Simulation summary

MACE-MPA-0 (machine-learned potential) predicts that monoclinic Ti<sub>2</sub>W<sub>3</sub> (C2/m) has a mean atomic volume of 16.1 Å3/atom.
HSE06@PBE predicts that tetragonal K<sub>2</sub>TaSbO<sub>6</sub> (P4/mmm) (+3% uniaxial strain along [110]) has a calculated band gap of 2.18 eV.
DFT (PBE) predicts that rhombohedral ordered Si<sub>1.5</sub>Ge<sub>1.5</sub>N<sub>4</sub> (R3) has an electron effective mass of 0.34 m_0.
PBEsol+D3 predicts that cubic cesium cadmium chloride has a Hill-averaged Poisson ratio of 0.295, a longitudinal wave velocity of the polycrystalline aggregate of 3.934 km/s, a polycrystalline shear wave velocity of 2.120 km/s and an elastic-constant Debye temperature T<sub>D</sub> of 231.9 K.
DFT (LDA) gives monoclinic FeCo<sub>2</sub>Ni<sub>3</sub> (C2/m) (at 10 GPa) a calculated band gap of 0.00 eV.
DFT (r2SCAN) predicts that wurtzite Si<sub>0.5</sub>Ge<sub>0.5</sub> (P6<sub>3</sub>mc) has a mean atomic volume of 21.4 Å3/atom.
hybrid DFT (HSE06) predicts that trigonal ordered InTe<sub>0.5</sub>Se<sub>0.25</sub>S<sub>0.25</sub> (P3m1) (-1.5% biaxial strain in the (0001) plane) has a calculated min. direct gap of 0.822 eV.
PET-OMAD-S+D3(BJ) (machine-learned potential) predicts that epsilon-InSe (P-6m2) (-3% biaxial strain in the (0001) plane) has a mean atomic volume of 26.2 Å3/atom.